First-principles data

Formula  Symmetry  Functional  Remark  Net magnetic moment [μB per atom]
CaAl5P3  Pm, #6  r2SCAN  -  0.00
La2NbO4  Ama2  r2SCAN  -  0.00
indium antimonide (InSb)  Pmma, #51  r2SCAN+rVV10  -  0.00
NaFeO3  Cmcm  r2SCAN  the magnetic order is undecided  0.00
Cu3Be2O5  P42/mmc  HSE06  -  0.00
Sn(OH)Br  Pbam, #55  r2SCAN+rVV10  -  0.00
RbAcTe2  Fm-3m  r2SCAN+rVV10  -  0.00
Ir2Si3  Pmn2_1, #31  r2SCAN  -  0.00
MgNi2Fe2Sn2Se7  Immm, #71  r2SCAN+rVV10  -  0.09
Ti7Co5B6  P6/mmm  r2SCAN  the magnetic order is undecided  0.00
Al2Si  Pmma, #51  r2SCAN  -  0.00
BeW2N4  R3m  r2SCAN  -  0.00
BaSr2Mn2Si4O14  C2  r2SCAN+U  the magnetic order is undecided  0.35
Si3O4N2H2  I-42m  r2SCAN+rVV10  -  0.00
Ca2Ge3O8  R-3m  r2SCANh  -  0.00
LaAu3C3  P-1, #2  r2SCAN  -  0.00
Mg2HfCrC2N2  P6_3/mmc, #194  r2SCAN  -  0.00
Mg4W2O9  C2/c, #15  r2SCAN+U  the magnetic order is undecided  0.13
Ca5GeP2  P2_12_12_1, #19  r2SCAN  -  0.00
RbTlGe2Te3  P2_13, #198  r2SCAN+rVV10  -  0.00
Ga2CrO5  C2/c  r2SCAN+U  -  0.00
LaY2PdAl3Si2  Amm2, #38  r2SCAN  -  0.00
Ta2MoO8  Cm, #8  r2SCAN  -  0.00
Ba3Sn2As4  P2/m, #10  r2SCAN  -  0.00